DFT results

| compound | symmetry | case | functional | remark | result |
|---|---|---|---|---|---|
| polar orthorhombic (Pca21) Hf0.5Zr0.5O2 with La on 6.25% of the cation sites and Ta on 6.25% of the cation sites | - | stress-free, one quasi-random Hf14Zr14La2Ta2O64 cell, single domain, axis 1 the long one and 3 along the polarization as counted from fluorite | GGA-PBEsol | not checked against measurements | piezoelectric tensor component e<sub>33</sub> -1.59 C/m2; piezoelectric tensor component e<sub>31</sub> -1.76 C/m2; piezoelectric tensor component e<sub>32</sub> -1.54 C/m2; piezoelectric tensor component e<sub>15</sub> -0.26 C/m2; piezoelectric tensor component e<sub>24</sub> 0.75 C/m2 |
| gas-phase dissociative electron attachment e⁻ + Ge(OEt)4 → Ge(OEt)3 + OEt⁻ | - | - | r2SCAN-D4//ωB97X-D3(BJ) | not checked against measurements | thermochemical threshold at 0 K 2.07 eV |
| α-cristobalite SiO2(101) with 4.9 single silanols per nm² | - | C atom (in a molecule with no bond to the surface; bonded to H and 2 N; C-N 1.32 to 1.36 Å) of intact adsorbed 1,2,4-triazole, coverage 0.61 per nm² | PBEsol ΔSCF on r2SCAN+rVV10 geometries | not checked against measurements | core-level C 1s binding-energy shift (relative to C bonded to H and 2 N in gaseous triazole, 1.32 and 1.36 Å from its heavy neighbours) 0.36 eV |
| Cr substituting for W adjacent to V_Se in free-standing monolayer 2H-WSe<sub>2</sub> | - | - | rev-vdW-DF2 | its spin or shape changed in this method; not checked against measurements | formation energy when neutral (from bcc Cr, bcc W and solid Se) 3.08 eV |
| α-Al<sub>2</sub>O<sub>3</sub> | - | osmium at the aluminum position, net magnetization 2 μB (q = +3), 3 μB (q = +2) | DD-r2SCAN | - | ΔQ (+3/+2) 1.16 amu^½ Å; maximum atomic displacement between charge states +3 and +2 0.13 Å |
| trisilylamine adsorbed on fluorinated monoclinic ZrO2(-111), with 18.0 F per nm² | - | intact molecule, surface coverage 0.75 nm^-2 | HSE06-D3//r2SCAN+rVV10 | not checked against measurements; the surface is metastable, as it has a lower form; a bond of the surface opens | adsorption energy, negative when adsorption is favourable -0.89 eV |
| SiCl<sub>3</sub>N(CH<sub>3</sub>)<sub>2</sub>* → N(CH<sub>3</sub>)<sub>2</sub>* + SiCl<sub>3</sub>* on Si-terminated RhSi(011) (MnP-type, b < a < c) | - | - | harmonic transition-state theory on RPBE//rev-vdW-DF2 | further bonds break past the saddle; the reactant is unbound in this method, so this means little | log10 of the forward rate constant in s⁻¹ at 200 °C 4.7; log10 of the forward rate constant in s⁻¹ at 300 °C 6.0; log10 of the forward rate constant in s⁻¹ at 400 °C 7.0 |
| the reaction Ti(N(CH3)2)CpN* → TiCpN* + N(CH3)2* on N/Ti-terminated TiN(100) | - | - | rev-vdW-DF2 | - | transition-state Ti–N bond length for the bond being broken 3.19 Å; modulus of the imaginary harmonic frequency of the transition structure on a rigid slab 84 1/cm; net Bader charge on the adsorbate in the activated complex -0.76 e; ZPVE correction to the forward barrier height -0.06 eV |
| 4H-SiC | P63mc | Ge on Si's site next to a vacancy of C, 4H polytype, charge -1, spin 1/2, on the hexagonal site of C and the hexagonal site of Si, about C1 symmetry | r2SCAN on HSE06 geometries | - | summed spin population Σρ(C) 0.30 electrons; summed spin population Σρ(Ge) 0.08 electrons; summed spin population Σρ(Si) 0.61 electrons |
| Cu(111) without adsorbates | - | one impact of a neutral 50 eV Ar atom, incident perpendicular to a 0 K slab, targeted 0.1 Å from the uppermost Cu atom, undeflected path passing 0.10 Å from a top Cu atom and 1.36 Å from one 2.1 Å below the top, depths positive below and negative above the uppermost host atom | r2SCAN molecular dynamics | one trajectory, not a mean | instantaneous penetration depth of the projectile at 31.4 fs -1.34 Å; instantaneous penetration depth of the projectile at 44.1 fs -1.90 Å; instantaneous penetration depth of the projectile at 58.1 fs -2.55 Å; instantaneous penetration depth of the projectile at 70.9 fs -3.16 Å; instantaneous penetration depth of the projectile at 83.8 fs -3.78 Å |
| Rh(acac)(CO)2 adsorbed on Al/Rh-terminated RhAl(110) | - | acac: acetylacetonate | r2SCAN+rVV10//rev-vdW-DF2 | the same calculation in rev-vdW-DF2 missed its lab check | surface binding energy of the adsorbate, E<sub>b</sub> (negative if bound) -3.21 eV; formation energy relative to Rh(s), CH<sub>4</sub>(g), H<sub>2</sub>O(g) and H<sub>2</sub>(g) 7.77 eV |
| gaseous Fe(CO)4(NH3) | - | name: amminetetracarbonyliron | ωB97M-V//ωB97X-D3(BJ) | - | Fe(3d) character of the attached electron's orbital after anion fragmentation 50 %; C(2p) character of the attached electron's orbital after anion fragmentation 26 %; O(2p) character of the attached electron's orbital after anion fragmentation 17 %; root-mean-square (RMS) radius of the attached electron's orbital in the fragmented anion 1.7 Å |
| unsupported (110) thin film of fluorite-structured CeO<sub>2</sub> (Fm-3m) with 8 cation layers | - | 4 H<sub>2</sub>O adsorbed on each surface per 42 Å² cell | r2SCAN on r2SCAN+rVV10 geometries | not checked against measurements; sensitive to the arrangement of H | absolute vacuum-level difference between the two surfaces 0.00 eV |
| GaN | - | nitrogen–silicon complex (N<sub>i</sub>–Si<sub>Ga</sub>), charge 0, Cs symmetry, local vibrational mode: the 4th highest of 11, mainly a stretch of N-Si | r²SCAN | - | vibrational frequency in the harmonic approximation 809 1/cm; harmonic frequency with the defect's ²⁸Si replaced by ³⁰Si 804 1/cm; harmonic frequency ω with nitrogen-15 substituted for one nitrogen-14 atom at a distance of 1.77 Å from the defect's silicon 792 1/cm |
| Ga-site-doped InGaZnO<sub>4</sub> (R3m, Sn/(Sn + Ga) = 6.25 at.%, N_Sn = 7.7×10²⁰ cm⁻³) | - | crystalline, Ga and Zn in distinct layers, ordered neutral dopants, lattice constants fixed at pristine r2SCAN values, SOC neglected | TASK on r2SCAN geometries | the same calculation in HSE06 missed its lab check | ΔE<sub>BM</sub> (pristine host, rigid-band model, equal electron density) 0.922 eV; Drude effective mass of the dopant-free host with as many conduction electrons, modelled with rigid bands 0.402 m0; rigid-band unscreened plasma energy of the pristine host at equal electron density 1.62 eV |
| MoS<sub>2</sub> monolayer on a polar CuInP<sub>2</sub>Se<sub>6</sub> monolayer | - | 2×2 overlayer on a 1×1 polar substrate strained to fit, Cu side up, substrate P↑ (toward MoS<sub>2</sub>) | HSE06 on r2SCAN+rVV10 geometries | not checked against measurements | theoretical band gap 1.80 eV |